## Ga10La3Li (Pmmm)
r2SCAN+rVV10 results
elastic shear modulus: 47 GPa
Young's modulus: 116 GPa

## La2Ni3Zn (Fmmm)
DFT (r2SCAN) results
remark: the magnetic order is undecided
net spin moment: 0.00 μB/atom

## MoZrSi (Pnma)
DFT (r2SCAN) results
elastic shear modulus: 107 GPa
Young's modulus: 270 GPa

## MnNi2Te3 (Pmmn)
r2SCAN+rVV10 results
maximum local magnetic moment: 3.67 μB
saturation magnetization: 0.00 T
abs((N_↑ − N_↓)/(N_↑ + N_↓)) at EF: 0.00 %
ferromagnetic stabilization energy relative to the lowest competing magnetic order: -21 meV per magnetic atom

## CoNdH6 (R-3m)
r2SCAN+rVV10 results
DOS effective mass of electrons mde: 2.22 mₑ
DOS effective mass md* for holes: 22.86 mₑ
minimum CB to CB+1 separation ΔE_min around the CBM: 2.67 eV
lightest principal electron mass: 0.65 mₑ
maximum directional electron effective mass: 0.69 mₑ
energy of the lowest opposite-spin conduction state above the conduction band minimum: 0.00 eV

## Ca3(BO3)2 (R-3c)
DFT (r2SCAN) results
E_form: -3.15 eV/atom
measured: formation enthalpy -3429.1 kJ/mol (298 K)

## Ca2(O2)F2 (P-3m1)
r2SCAN+rVV10 results
DOS effective mass of electrons mde: 1.14 mₑ
minimum CB to CB+1 separation ΔE_min around the CBM: 0.90 eV
lightest principal electron mass: 0.97 mₑ
maximum directional electron effective mass: 1.32 mₑ
energy of the lowest opposite-spin conduction state above the conduction band minimum: 0.00 eV
CB to CB+1 separation ΔE at the CBM k-point: 1.05 eV

## CaCu4Al2 (I4/mmm)
DFT (r2SCAN) results
elastic shear modulus: 50 GPa
Young's modulus: 130 GPa